DFT results

We ran SG4 on Cu2CdPbS2Se2 (C2) (+1.2% shear strain between [010] and [100]) and found that its mean density of states in a window of roughly ±0.2 eV centred on EF is 0.239 states/eV per atom, its strain-induced change in total energy is 0.263 meV/atom and its τ is 0.303 GPa.